DFT results

Crystal	System	Theory	Remark	Result
wurtzite-type AlN with indium substituted on 4.17% and lanthanum on 4.17% of the cation sites	stress-free, Al44In2La2N48 SQS supercell, one configuration	PBEsol	-	piezoelectrically stiffened longitudinal sound velocity along the c axis 9.73 km s⁻¹
an isolated pair of neutral As and Ta atoms	lowest electronic state found, relative to the separate atoms	scalar-relativistic LDA	not checked against measurements	pair potential V(r) at r = 0.8 Å 476.9 eV; pair potential V(r) at r = 0.9 Å 290.5 eV